{"compound": "lead zinc telluride (PbZnTe2)", "space_group": "No. 160", "method": "r2SCAN+rVV10", "magnetic moment [μB per atom]": 0.00}
{"compound": "barium cadmium hydride (Ba2CdH6)", "space_group": "No. 225", "method": "DFT (LDA)", "magnetic moment [μB per atom]": 0.00}
{"compound": "PdPtZn2 intermetallic", "space_group": "No. 123", "method": "DFT-PBEsol", "magnetic moment [μB per atom]": 0.00}
{"compound": "ZrTiNi3Pt3 intermetallic", "space_group": "No. 194", "method": "DFT-r2SCAN", "magnetic moment [μB per atom]": 0.00}
{"compound": "PtTl4 intermetallic", "space_group": "No. 229", "method": "DFT-PBEsol", "magnetic moment [μB per atom]": 0.00}
{"compound": "Y2Ti2Si2H", "space_group": "No. 139", "method": "r2SCAN+rVV10", "magnetic moment [μB per atom]": 0.29}
{"compound": "CuCl", "space_group": "I-4", "method": "r2SCAN+rVV10", "magnetic moment [μB per atom]": 0.00}
{"compound": "SrMg2Au4 intermetallic", "space_group": "No. 139", "method": "DFT-r2SCAN", "magnetic moment [μB per atom]": 0.00}
{"compound": "Tl2Ni3S4", "space_group": "Fmmm", "method": "DFT-r2SCAN", "magnetic moment [μB per atom]": 0.00}
{"compound": "PbBiO2Br", "space_group": "No. 107", "method": "DFT-r2SCAN", "magnetic moment [μB per atom]": 0.00}
{"compound": "LaPdCd2 intermetallic", "space_group": "No. 63", "method": "DFT-r2SCAN", "magnetic moment [μB per atom]": 0.00}
{"compound": "As2Se3", "space_group": "No. 166", "method": "r2SCAN+rVV10", "magnetic moment [μB per atom]": 0.00}